Simulation summary

compound  symmetry  theory  magnetic moment [μB/atom]
CuNi  Pm-3m, no. 221  DFT (LDA)  0.06